Relaxed structures from a DFT study of B on Ga's site at the Sb core of the 90° Shockley partial in GaSb (F-43m)

They can include metastable forms and reference structures, such as a clean host or a free molecule. Learned potentials proposed many of the starting structures, and made any amorphous part.

The defect in the dipole's cell (BGa287Sb288, charge -3, net moment 1 μB), relaxed in r2SCAN:
576
Lattice="21.2393 -21.3152 0.0118 23.7565 21.3152 -0.032 0 0 17.3492" pbc="T T T"
Sb 22.114 -18.216 0.014
Ga 24.586 -17.311 0.011
Sb 24.485 -14.654 0.004
Ga 19.442 -13.792 0.007
Sb 11.874 -11.138 0.011
Sb 19.428 -11.122 0.004
Ga 21.94 -10.225 0.001
Sb 21.985 -7.563 0.003
Ga 24.494 -6.66 -0.002
Ga 31.938 -6.687 -0.008
Ga 9.308 -6.63 0.012
Sb 9.217 -3.963 0.016
Sb 24.623 -4.002 0.002
Ga 34.554 -3.211 0.003
Ga 4.152 -3.105 0.017
Ga 19.664 -3.122 -0.001
Ga 27.135 -3.095 -0.007
Sb 20.012 -0.472 0
Sb 27.413 -0.443 -0.005
Ga 1.265 0.445 0.044
Ga 22.528 0.448 -0.01
Sb 22.846 3.098 -0.003
Sb 30.387 3.089 -0.003
Sb 15.513 3.232 -0.004
Ga 32.992 3.91 0.028
Ga 17.994 4.048 -0.003
Ga 25.372 4.002 0
Sb 33.059 6.6 0.008
Sb 18.066 6.68 -0.005
Sb 25.496 6.661 -0.006
Ga 28.019 7.546 -0.001
Ga 35.607 7.467 -0.014
Ga 20.549 7.564 -0.008
Sb 20.575 10.21 -0.008
Sb 28.059 10.211 -0.008
Ga 15.617 11.041 0.003
Ga 23.063 11.104 -0.015
Ga 30.579 11.095 0
Sb 15.593 13.667 0.026
Sb 23.027 13.756 -0.018
Sb 30.556 13.765 -0.012
Ga 25.517 14.651 -0.019
Sb 25.416 17.306 -0.02
Sb 34.951 -0.619 0.097
Sb 3.8 -0.448 0.103
Ga 8.606 0.429 0.074
Ga 14.947 0.672 0.343
Ga 12.659 0.663 1.34
Sb 13.232 -3.873 1.999
Sb 11.872 3.156 2.02
Sb 28.188 -14.616 2.148
Sb 30.633 -11.084 2.135
Ga 33.133 -10.261 2.147
Sb 33.13 -7.64 2.147
Ga 28.227 -6.659 2.15
Ga 13.176 -6.566 2.089
Sb 28.354 -4.009 2.144
Ga 15.864 -3.057 2.141
Ga 30.861 -3.129 2.139
Ga 38.024 -3.138 2.078
Sb 37.497 -0.562 2.122
Sb 31.105 -0.478 2.11
Ga 42.536 0.445 2.139
Ga 36.918 3.765 2.134
Ga 7.026 4.059 2.119
Ga 14.282 4.151 2.127
Sb 36.879 6.5 2.14
Ga 9.415 7.604 2.09
Ga 19.322 11.116 2.144
Sb 19.277 13.767 2.127
Ga 21.758 14.639 2.143
Sb 21.61 17.284 2.106
Ga 24.088 18.187 2.123
Sb 18.352 -18.223 2.164
Ga 20.841 -17.314 2.174
Sb 20.736 -14.658 2.171
Ga 15.636 -13.834 2.173
Ga 23.23 -13.765 2.168
Sb 15.646 -11.138 2.164
Sb 23.2 -11.107 2.165
Ga 10.623 -10.187 2.183
Ga 18.167 -10.229 2.176
Ga 25.691 -10.2 2.165
Sb 18.214 -7.552 2.183
Sb 10.638 -7.483 2.174
Sb 25.729 -7.548 2.163
Ga 35.6 -6.758 2.206
Ga 20.743 -6.67 2.175
Sb 35.6 -4.137 2.235
Sb 5.459 -3.969 2.194
Sb 20.874 -4.007 2.185
Ga 23.404 -3.101 2.173
Ga 7.968 -3.025 2.23
Sb 16.412 -0.439 2.242
Sb 23.686 -0.446 2.189
Ga 33.683 0.299 2.246
Ga 18.906 0.433 2.202
Ga 26.218 0.464 2.168
Sb 34.273 2.946 2.187
Sb 4.592 3.1 2.169
Sb 19.145 3.09 2.168
Sb 26.606 3.108 2.173
Ga 21.64 3.995 2.171
Ga 29.174 3.98 2.185
Sb 21.759 6.653 2.163
Sb 29.276 6.652 2.171
Sb 14.348 6.762 2.158
Ga 31.828 7.503 2.192
Ga 16.847 7.559 2.163
Ga 24.26 7.557 2.163
Sb 16.858 10.188 2.168
Sb 24.304 10.216 2.159
Sb 31.86 10.198 2.17
Ga 26.808 11.115 2.16
Sb 26.788 13.778 2.156
Ga 29.296 14.681 2.16
Sb 23.8 20.848 2.153
Ga 5.1 0.458 2.255
Sb 7.689 -0.358 2.415
Sb 12.669 -0.385 3.87
Ga 12.082 -2.983 4.223
Ga 38.858 0.401 4.178
Ga 10.666 4.114 4.219
Sb 10.653 6.744 4.244
Sb 22.109 -18.212 4.346
Ga 24.585 -17.311 4.348
Sb 16.968 -14.67 4.337
Sb 24.474 -14.659 4.339
Ga 19.473 -13.773 4.341
Ga 26.952 -13.763 4.331
Sb 11.883 -11.14 4.342
Sb 19.449 -11.11 4.338
Sb 26.91 -11.116 4.33
Ga 14.392 -10.184 4.323
Ga 21.956 -10.22 4.336
Ga 29.393 -10.236 4.312
Sb 22.001 -7.561 4.336
Sb 29.398 -7.605 4.321
Sb 14.413 -7.485 4.298
Ga 31.897 -6.811 4.313
Ga 24.506 -6.655 4.332
Sb 31.919 -4.198 4.307
Sb 39.216 -4.055 4.285
Sb 24.642 -4 4.328
Ga 4.1 -3.117 4.341
Ga 27.156 -3.102 4.316
Sb 27.426 -0.452 4.325
Sb 41.383 -0.474 4.311
Ga 29.949 0.402 4.295
Ga 1.252 0.451 4.336
Sb 30.437 3.043 4.345
Sb 38.328 3.037 4.31
Sb 15.428 3.099 4.273
Sb 22.853 3.102 4.343
Sb 8.2 3.229 4.324
Ga 17.918 3.974 4.328
Ga 25.379 4.008 4.339
Ga 40.821 3.981 4.304
Sb 18.034 6.627 4.327
Sb 25.506 6.673 4.332
Ga 20.517 7.544 4.323
Ga 35.63 7.465 4.313
Ga 13.127 7.611 4.326
Ga 28.03 7.569 4.331
Sb 13.122 10.232 4.327
Sb 20.55 10.199 4.312
Sb 28.082 10.242 4.327
Ga 15.622 11.056 4.334
Ga 23.041 11.096 4.322
Ga 30.609 11.146 4.327
Sb 15.607 13.68 4.343
Sb 23.007 13.75 4.315
Sb 30.619 13.834 4.322
Ga 18.061 14.623 4.32
Ga 25.495 14.646 4.316
Sb 25.368 17.299 4.302
Ga 20.421 18.183 4.307
Ga 16.96 -6.623 4.351
Ga 9.392 -6.512 4.353
Sb 17.053 -3.949 4.364
Sb 9.415 -3.799 4.359
Ga 34.357 -3.281 4.416
Ga 19.63 -3.1 4.353
Sb 3.765 -0.455 4.352
Sb 19.97 -0.45 4.436
Ga 15.153 0.424 4.39
Ga 22.51 0.45 4.39
Ga 33.075 3.837 4.384
Sb 33.092 6.552 4.365
Ga 8.798 0.664 4.689
Sb 33.926 -0.683 4.783
Ga 11.078 0.655 5.694
Sb 31.313 -0.62 6.307
Sb 37.784 -0.487 6.401
Sb 11.815 3.147 6.368
Ga 9.423 7.584 6.434
Sb 18.354 -18.217 6.521
Ga 20.845 -17.318 6.522
Sb 20.737 -14.659 6.517
Sb 28.183 -14.61 6.517
Ga 15.696 -13.77 6.505
Ga 23.23 -13.769 6.513
Sb 15.674 -11.094 6.49
Sb 23.196 -11.111 6.509
Sb 30.634 -11.094 6.478
Ga 10.629 -10.195 6.513
Ga 18.195 -10.211 6.506
Ga 25.686 -10.209 6.498
Ga 33.122 -10.232 6.507
Sb 25.719 -7.558 6.503
Sb 33.122 -7.609 6.509
Sb 10.638 -7.492 6.517
Sb 18.238 -7.546 6.501
Ga 35.617 -6.79 6.526
Ga 20.765 -6.666 6.505
Ga 28.216 -6.681 6.494
Ga 13.172 -6.57 6.489
Sb 5.413 -3.999 6.506
Sb 20.902 -4.008 6.503
Sb 28.308 -4.037 6.498
Sb 13.22 -3.875 6.479
Ga 30.802 -3.203 6.462
Ga 37.992 -3.154 6.477
Ga 7.915 -3.055 6.504
Ga 23.437 -3.105 6.506
Sb 23.766 -0.456 6.523
Ga 26.285 0.461 6.512
Ga 42.568 0.453 6.483
Sb 4.582 3.112 6.511
Sb 19.114 3.082 6.505
Sb 26.622 3.111 6.502
Ga 37.041 3.943 6.502
Ga 14.3 4.012 6.459
Ga 21.62 3.994 6.5
Ga 29.183 3.988 6.487
Ga 7.029 4.069 6.519
Sb 36.947 6.621 6.49
Sb 14.325 6.662 6.478
Sb 21.743 6.658 6.497
Sb 29.281 6.658 6.494
Ga 16.816 7.524 6.49
Ga 31.826 7.524 6.501
Ga 24.249 7.553 6.494
Sb 16.846 10.162 6.495
Sb 24.291 10.212 6.491
Sb 31.86 10.211 6.493
Ga 19.323 11.074 6.489
Ga 26.796 11.106 6.49
Sb 19.297 13.719 6.481
Sb 26.768 13.766 6.486
Ga 21.767 14.638 6.489
Ga 29.274 14.659 6.481
Sb 21.664 17.289 6.485
Ga 24.131 18.199 6.49
Sb 23.859 20.865 6.503
Sb 35.593 -4.169 6.551
Ga 15.815 -3.016 6.556
Sb 7.342 -0.435 6.609
Ga 4.861 0.45 6.56
Ga 18.664 0.441 6.593
Sb 34.518 3.016 6.562
Sb 16.062 -0.353 6.743
Ga 35.305 0.432 6.731
Sb 11.075 -0.415 8.2
Ga 11.713 -3.011 8.546
Ga 29.415 -10.195 8.648
Sb 14.45 -7.533 8.636
Sb 27.565 -0.45 8.63
Ga 30.171 0.425 8.577
Ga 38.89 0.381 8.616
Sb 30.473 3.081 8.632
Ga 10.679 4.094 8.556
Sb 10.643 6.722 8.604
Ga 13.126 7.574 8.643
Ga 18.062 14.595 8.648
Sb 22.107 -18.213 8.7
Ga 24.581 -17.312 8.692
Sb 16.962 -14.664 8.686
Sb 24.482 -14.653 8.684
Ga 19.469 -13.768 8.688
Ga 26.948 -13.714 8.675
Sb 11.885 -11.127 8.69
Sb 19.444 -11.102 8.683
Sb 26.923 -11.072 8.671
Ga 14.406 -10.215 8.666
Ga 21.955 -10.212 8.68
Sb 21.999 -7.551 8.682
Sb 29.443 -7.552 8.663
Ga 16.988 -6.658 8.673
Ga 24.51 -6.652 8.678
Ga 31.938 -6.687 8.679
Ga 9.307 -6.631 8.684
Sb 39.211 -4.086 8.673
Sb 9.213 -3.964 8.687
Sb 17.116 -3.995 8.668
Sb 24.65 -3.993 8.684
Sb 31.994 -4.044 8.671
Ga 4.135 -3.106 8.7
Ga 19.671 -3.118 8.675
Ga 27.171 -3.09 8.678
Sb 20.019 -0.469 8.677
Sb 41.399 -0.479 8.654
Ga 1.27 0.449 8.738
Ga 22.537 0.449 8.667
Sb 38.331 3.021 8.681
Sb 8.262 3.109 8.656
Sb 22.846 3.101 8.665
Sb 15.509 3.233 8.67
Ga 33.083 3.89 8.68
Ga 25.373 4.004 8.661
Ga 40.822 3.984 8.672
Ga 17.988 4.053 8.669
Sb 33.095 6.59 8.658
Sb 18.062 6.684 8.664
Sb 25.494 6.664 8.661
Ga 28.017 7.549 8.658
Ga 35.634 7.482 8.666
Ga 20.541 7.579 8.668
Sb 13.121 10.202 8.651
Sb 20.563 10.228 8.672
Sb 28.058 10.214 8.657
Ga 15.619 11.033 8.663
Ga 23.055 11.111 8.663
Ga 30.577 11.101 8.658
Sb 15.606 13.657 8.677
Sb 23.02 13.763 8.663
Sb 30.553 13.77 8.654
Ga 25.51 14.658 8.662
Sb 25.392 17.312 8.672
Ga 20.41 18.173 8.657
Ga 34.504 -3.268 8.77
Sb 3.802 -0.446 8.79
Ga 8.603 0.429 8.751
Ga 14.941 0.673 9.018
Sb 34.99 -0.681 9.135
Ga 12.655 0.663 10.016
Sb 13.232 -3.872 10.672
Sb 37.581 -0.669 10.661
Sb 11.87 3.155 10.695
Sb 28.188 -14.615 10.827
Sb 15.648 -11.135 10.845
Sb 23.205 -11.104 10.846
Sb 30.628 -11.083 10.816
Ga 33.122 -10.254 10.833
Ga 25.697 -10.193 10.846
Sb 33.119 -7.629 10.844
Sb 10.638 -7.48 10.848
Sb 25.741 -7.541 10.845
Ga 13.177 -6.564 10.765
Ga 28.241 -6.647 10.837
Sb 28.376 -3.994 10.849
Ga 15.863 -3.056 10.814
Ga 23.417 -3.097 10.846
Sb 31.185 -0.474 10.846
Sb 23.738 -0.446 10.842
Ga 42.52 0.444 10.843
Ga 26.299 0.454 10.801
Sb 4.593 3.1 10.847
Sb 19.143 3.095 10.839
Sb 26.621 3.107 10.819
Ga 21.639 3.999 10.838
Ga 29.187 3.973 10.81
Ga 7.026 4.06 10.796
Ga 14.28 4.15 10.803
Sb 36.881 6.508 10.836
Sb 29.283 6.649 10.816
Sb 21.758 6.656 10.832
Sb 14.348 6.76 10.835
Ga 31.826 7.521 10.825
Ga 9.413 7.604 10.769
Ga 16.848 7.555 10.835
Ga 24.26 7.557 10.831
Sb 16.859 10.183 10.835
Sb 24.303 10.216 10.83
Sb 31.859 10.21 10.822
Ga 19.321 11.116 10.845
Ga 26.809 11.113 10.828
Sb 26.788 13.776 10.829
Ga 21.757 14.639 10.832
Ga 29.297 14.679 10.832
Ga 24.084 18.188 10.842
Sb 23.789 20.85 10.844
Sb 18.354 -18.223 10.874
Ga 20.844 -17.312 10.87
Sb 20.737 -14.657 10.856
Ga 15.639 -13.832 10.857
Ga 23.232 -13.761 10.851
Ga 10.625 -10.183 10.858
Ga 18.169 -10.227 10.854
Sb 18.217 -7.55 10.86
Ga 35.62 -6.857 10.881
Ga 20.747 -6.667 10.852
Sb 35.602 -4.256 10.933
Sb 5.46 -3.971 10.867
Sb 20.883 -4.003 10.86
Ga 38.013 -3.269 10.9
Ga 30.893 -3.123 10.876
Ga 7.968 -3.026 10.903
Sb 16.41 -0.439 10.914
Ga 18.902 0.437 10.872
Ga 5.103 0.458 10.938
Sb 34.256 3.003 10.904
Ga 36.911 3.774 10.86
Sb 19.276 13.766 10.853
Sb 21.605 17.284 10.858
Sb 7.691 -0.359 11.093
Ga 33.678 0.39 11.142
Sb 12.67 -0.385 12.545
Ga 12.084 -2.983 12.896
Sb 15.431 3.097 12.946
Ga 10.667 4.113 12.895
Sb 10.654 6.741 12.919
Sb 22.122 -18.21 13.03
Ga 24.597 -17.302 13.027
Sb 16.928 -14.726 13.021
Sb 24.485 -14.648 13.018
Ga 19.44 -13.805 13.022
Ga 26.963 -13.743 13.01
Sb 11.879 -11.137 13.022
Sb 19.433 -11.134 13.016
Sb 26.932 -11.091 13.009
Ga 14.387 -10.187 13.002
Ga 21.944 -10.231 13.014
Ga 29.417 -10.192 12.993
Sb 21.997 -7.568 13.012
Sb 14.412 -7.487 12.975
Sb 29.446 -7.55 13.006
Ga 24.504 -6.654 13.009
Ga 31.942 -6.693 13.014
Ga 16.957 -6.625 13.026
Ga 9.393 -6.512 13.026
Sb 32.058 -4.058 13.049
Sb 24.645 -3.997 13.008
Sb 17.051 -3.95 13.036
Sb 9.418 -3.799 13.03
Ga 4.116 -3.118 13.022
Ga 19.627 -3.098 13.021
Ga 27.16 -3.092 13.008
Sb 3.764 -0.458 13.031
Sb 41.28 -0.483 12.974
Sb 27.451 -0.441 12.999
Ga 38.65 0.221 13.032
Ga 1.249 0.45 13.021
Ga 22.524 0.448 13.035
Ga 29.973 0.461 12.995
Sb 38.24 2.908 13.039
Sb 22.859 3.1 13.003
Sb 30.398 3.1 13.007
Sb 8.203 3.228 12.999
Ga 40.749 3.909 13.006
Ga 17.92 3.976 13.002
Ga 25.387 4.003 12.994
Sb 18.035 6.629 13.003
Sb 33.059 6.629 13.018
Sb 25.51 6.667 12.994
Ga 20.522 7.534 13
Ga 35.615 7.469 13
Ga 13.126 7.608 13.002
Ga 28.036 7.56 12.989
Sb 13.123 10.229 13.002
Sb 20.557 10.187 12.997
Sb 28.086 10.233 12.991
Ga 15.631 11.019 13.013
Ga 23.047 11.089 12.999
Ga 30.61 11.141 12.994
Sb 15.619 13.633 13.032
Sb 23.011 13.743 12.996
Sb 30.622 13.829 12.992
Ga 18.039 14.649 13.04
Ga 25.5 14.638 12.995
Sb 25.389 17.293 12.991
Ga 20.348 18.185 13.044
Ga 34.546 -3.187 13.112
Sb 19.978 -0.449 13.097
Ga 15.155 0.423 13.063
Ga 32.991 3.954 13.052
Sb 39.105 -4.017 13.241
Sb 35.011 -0.603 13.192
Ga 8.802 0.663 13.365
Ga 11.081 0.654 14.369
Sb 11.818 3.146 15.042
Ga 42.509 0.425 15.146
Ga 14.303 4.008 15.132
Ga 9.434 7.6 15.107
Sb 18.347 -18.238 15.193
Ga 20.837 -17.324 15.194
Sb 20.73 -14.666 15.191
Sb 28.194 -14.6 15.191
Ga 15.623 -13.845 15.182
Ga 23.226 -13.768 15.187
Sb 15.641 -11.147 15.164
Sb 23.198 -11.109 15.183
Sb 30.654 -11.075 15.152
Ga 10.623 -10.191 15.19
Ga 18.164 -10.244 15.179
Ga 25.69 -10.197 15.172
Ga 33.142 -10.2 15.176
Sb 18.221 -7.571 15.174
Sb 33.161 -7.568 15.181
Sb 10.636 -7.489 15.192
Sb 25.731 -7.543 15.178
Ga 35.667 -6.763 15.204
Ga 20.748 -6.68 15.177
Ga 13.171 -6.569 15.164
Ga 28.229 -6.645 15.171
Sb 35.853 -4.141 15.219
Sb 5.432 -4.006 15.18
Sb 20.885 -4.019 15.173
Sb 28.349 -3.995 15.18
Sb 13.22 -3.875 15.153
B 38.008 -3.288 15.181
Ga 7.927 -3.056 15.178
Ga 23.417 -3.11 15.174
Ga 30.853 -3.112 15.185
Ga 15.814 -3.016 15.228
Sb 37.648 -0.975 15.209
Sb 23.742 -0.458 15.183
Sb 31.151 -0.469 15.166
Ga 4.869 0.452 15.232
Ga 26.252 0.468 15.165
Sb 34.215 2.961 15.208
Sb 4.595 3.116 15.185
Sb 19.12 3.082 15.177
Sb 26.601 3.116 15.175
Ga 36.851 3.774 15.184
Ga 21.63 3.983 15.17
Ga 29.152 4.005 15.176
Ga 7.039 4.077 15.193
Sb 36.862 6.505 15.167
Sb 21.753 6.646 15.169
Sb 14.329 6.657 15.15
Sb 29.268 6.67 15.172
Ga 16.819 7.52 15.173
Ga 24.259 7.541 15.166
Ga 31.809 7.541 15.188
Sb 16.848 10.156 15.186
Sb 24.3 10.201 15.165
Sb 31.852 10.223 15.174
Ga 19.327 11.064 15.169
Ga 26.806 11.093 15.163
Sb 19.293 13.706 15.168
Sb 26.778 13.754 15.159
Ga 21.761 14.632 15.165
Ga 29.282 14.65 15.157
Sb 21.674 17.283 15.16
Ga 24.138 18.199 15.163
Sb 23.823 20.86 15.169
Sb 7.347 -0.438 15.282
Ga 33.711 0.296 15.28
Ga 18.671 0.441 15.259
Sb 16.067 -0.354 15.413
Sb 11.078 -0.415 16.875
Sb 39.095 -4.024 17.12
Ga 11.716 -3.011 17.223
Ga 10.681 4.094 17.229
Ga 26.95 -13.713 17.346
Sb 26.926 -11.071 17.342
Ga 14.395 -10.227 17.335
Ga 29.417 -10.193 17.317
Sb 29.445 -7.552 17.331
Sb 14.444 -7.541 17.308
Ga 16.982 -6.665 17.345
Sb 32.055 -4.054 17.326
Sb 17.11 -4 17.341
Sb 41.352 -0.488 17.326
Ga 38.788 0.232 17.325
Ga 29.934 0.452 17.303
Sb 38.271 2.906 17.3
Sb 8.265 3.11 17.33
Ga 40.756 3.931 17.317
Sb 10.645 6.722 17.275
Ga 13.128 7.571 17.311
Sb 13.126 10.198 17.316
Ga 18.029 14.644 17.295
Ga 20.34 18.174 17.273
Sb 16.931 -14.707 17.352
